Simulation summary

formula, symmetry, case, theory, result, observed
AsCaGaMgSi, "P3m1, no. 156", -, r²SCAN, average volume per atom 22.1 Å^3/atom, -
MgNbO3, "R3c, no. 161", (10-14) surface, r²SCAN, E_surf 1.28 J/m2, -
NiPtZn2, "P4/mmm, no. 123", "(101) surface, no spin", r²SCAN, E_surf 1.74 J/m2, -
AlNaO2, "Pbca, no. 61", -, r²SCAN, D_calc 2.84 g/cm³; energy relative to competing phases 16 meV atom⁻¹; cohesive energy 5.39 eV per atom, AlNaO2 (Pna21): density = 2.69 g/cm³
AcH2N2Na, "C2/m, no. 12", -, r²SCAN, formation energy per atom -0.75 eV per atom, -
B3O7Rb3, "P-1, no. 2", -, HSE, average volume per atom 17.0 Å^3/atom, -
SnSr3Te4, "Cmmm, no. 65", -, HSE, average volume per atom 36.5 Å^3/atom, -
Pt2Cu, Pnma, -, r2SCAN+rVV10, net magnetization 0.00 μB per atom, -
Cd6ClHS7Zn, "Cm, no. 8", -, r2SCAN+rVV10, calculated band gap Eg 1.79 eV, -
As2Ga4PSb, "Pmn2_1, no. 31", -, r2SCAN+rVV10, formation energy per atom -0.37 eV per atom, -
BSb, P63mc, -, r²SCAN, rigidity modulus 94 GPa; elastic modulus 217 GPa, -
GeNi2Si, "P2_1/m, no. 11", -, r²SCAN, net magnetization 0.00 μB per atom, -